Task: estimate the AM05 result for Hf₄CN in I4̄m2, no. 119.
Answer: density of states within about 0.2 eV of the Fermi level 0.394 states/eV per atom

Task: estimate the rMS-RPBEl result for SbGa2NAs2 in Imm2.
Answer: density of states within about 0.2 eV of the Fermi level 0.309 states/eV per atom

Task: estimate the PBEsol result for Fe₄Ga₃ in I4/mmm, no. 139 (in the unit cell of Fe₄Al₃).
Answer: density of states within about 0.2 eV of the Fermi level 0.616 states/eV per atom, spin polarisation near the Fermi level -15.56 % and largest spin moment on one atom 2.166 μB

Task: estimate the PBEsol result for diiron silicide in P3̄m1, no. 164 (-0.5% isotropic strain within the (0001) plane).
Answer: density of states within about 0.2 eV of the Fermi level 0.570 states/eV per atom, spin polarisation near the Fermi level 55.24 %, largest spin moment on one atom 2.545 μB, energy relative to the unstrained cell 0.926 meV/atom and mean in-plane stress, positive in tension -2.819 GPa

Q: What does LDA give for BaCu₂Sn₂ in C2/m, no. 12?
A: The density of states within about 0.2 eV of the Fermi level is 0.472 states/eV per atom.

Q: What does PBEsol+SOC give for LaNi₂P₂ in I4/mmm, no. 139 (pressure: 5 GPa)?
A: The density of states within about 0.2 eV of the Fermi level is 0.370 states/eV per atom.

Task: estimate the rVV10 result for ordered NiTe₀.₂₅S₀.₇₅ in Pm, no. 6 (+1.5% axial strain along [100] at fixed cross-section).
Answer: density of states within about 0.2 eV of the Fermi level 0.816 states/eV per atom, energy relative to the unstrained cell 1.315 meV/atom and uniaxial stress, positive in tension 1.479 GPa

Task: estimate the HSE06 result for Cu2AuSn2 in P3m1.
Answer: density of states within about 0.2 eV of the Fermi level 0.309 states/eV per atom

Q: What does r2SCAN give for Sr3InO in Pm-3m?
A: The density of states within about 0.2 eV of the Fermi level is 0.830 states/eV per atom.

Task: estimate the MS2 result for PdInSb in P3m1, no. 156.
Answer: density of states within about 0.2 eV of the Fermi level 0.426 states/eV per atom and mean Fermi velocity 9.337 10⁵ m/s

Q: What does r2SCAN give for TaWS₃Te in P3m1, no. 156?
A: The density of states within about 0.2 eV of the Fermi level is 0.426 states/eV per atom.

Q: What does r2SCAN+SOC give for YCu4Zn2 in I4/mmm?
A: The density of states within about 0.2 eV of the Fermi level is 0.452 states/eV per atom.

Q: What does HSE06 give for TiRuRh₂ in P4/mmm, no. 123 (in the unit cell of TiRuNi₂)?
A: The density of states within about 0.2 eV of the Fermi level is 0.671 states/eV per atom and the mean Fermi velocity is 5.577 10⁵ m/s.

Q: What does PBEsol give for CrB-type NbB in Cmcm (+4.5% biaxial strain in the (010) plane)?
A: The density of states within about 0.2 eV of the Fermi level is 0.237 states/eV per atom, the mean Fermi velocity is 5.231 10⁵ m/s, the energy relative to the unstrained cell is 82.77 meV/atom and the mean in-plane stress, positive in tension is 24.30 GPa.

Q: What does PBEsol give for IrAgCu2 in P4/mmm (at 2.5 GPa)?
A: The density of states within about 0.2 eV of the Fermi level is 0.907 states/eV per atom and the mean Fermi velocity is 3.485 10⁵ m/s.

Q: What does WC give for Hf₂GaSi₃ in R3̄m, no. 166 (in the unit cell of Hf₂GaAl₃)?
A: The density of states within about 0.2 eV of the Fermi level is 0.571 states/eV per atom.

Q: What does optB88-vdW give for La₂Pd₂PBiO₂ in P4mm, no. 99?
A: The density of states within about 0.2 eV of the Fermi level is 0.511 states/eV per atom.

Q: What does vdW-DF3-opt2 give for MoSi2-type Ti₂Pd (+1.5% isotropic strain within the (110) plane)?
A: The density of states within about 0.2 eV of the Fermi level is 0.663 states/eV per atom, the mean Fermi velocity is 3.960 10⁵ m/s, the energy relative to the unstrained cell is 5.178 meV/atom and the mean in-plane stress, positive in tension is 3.317 GPa.

Task: estimate the LDA result for TiPt₂ in Cmcm, no. 63.
Answer: density of states within about 0.2 eV of the Fermi level 0.867 states/eV per atom

Q: What does MVS give for Ir3Ni in R-3m?
A: The density of states within about 0.2 eV of the Fermi level is 1.031 states/eV per atom, the mean Fermi velocity is 4.844 10⁵ m/s, the spin polarisation near the Fermi level is -29.98 % and the largest spin moment on one atom is 0.719 μB.

Task: estimate the AM05 result for RuIrGa2 in P4/mmm.
Answer: density of states within about 0.2 eV of the Fermi level 0.465 states/eV per atom and mean Fermi velocity 5.219 10⁵ m/s

Q: What does r2SCAN give for Zr₆CSb in R3̄, no. 148?
A: The density of states within about 0.2 eV of the Fermi level is 0.519 states/eV per atom.

Task: estimate the PBEsol result for Pd3Zn in Pm-3m (-1.5% biaxial strain in the (001) plane).
Answer: density of states within about 0.2 eV of the Fermi level 1.008 states/eV per atom, mean Fermi velocity 3.629 10⁵ m/s, energy relative to the unstrained cell 2.789 meV/atom and mean in-plane stress, positive in tension -2.087 GPa

Task: estimate the BEEF-vdW result for Nb₂S in P4/nmm, no. 129.
Answer: density of states within about 0.2 eV of the Fermi level 0.701 states/eV per atom

Q: What does HSE06 give for VPt₄ in I4/m, no. 87?
A: The density of states within about 0.2 eV of the Fermi level is 0.801 states/eV per atom.

Task: estimate the r2SCAN+SOC result for VAu in P4/nmm, no. 129.
Answer: density of states within about 0.2 eV of the Fermi level 0.613 states/eV per atom, largest spin moment on one atom 0.816 μB and largest orbital moment on one atom, in size 0.003 μB

Q: What does HSE06 give for Pt₃Al in P6̄m2, no. 187?
A: The density of states within about 0.2 eV of the Fermi level is 0.336 states/eV per atom.

Q: What does MS-PBEl give for HfPdAgAl in F4̄3m, no. 216?
A: The density of states within about 0.2 eV of the Fermi level is 0.390 states/eV per atom and the mean Fermi velocity is 5.409 10⁵ m/s.

Task: estimate the BLYP result for IrAgTe₄ in P2/m, no. 10 (pressure: 1 GPa).
Answer: density of states within about 0.2 eV of the Fermi level 0.353 states/eV per atom

Task: estimate the MS-B86bl result for TaW in Cmmm, no. 65.
Answer: density of states within about 0.2 eV of the Fermi level 0.723 states/eV per atom and mean Fermi velocity 6.649 10⁵ m/s

Task: estimate the PBEsol result for PrNi2SiGe in Cmcm (remark: not the ground state).
Answer: density of states within about 0.2 eV of the Fermi level 1.716 states/eV per atom, spin polarisation near the Fermi level 57.46 % and largest spin moment on one atom 1.885 μB

Task: estimate the LAK result for Y2SiTe in I41/amd.
Answer: density of states within about 0.2 eV of the Fermi level 0.105 states/eV per atom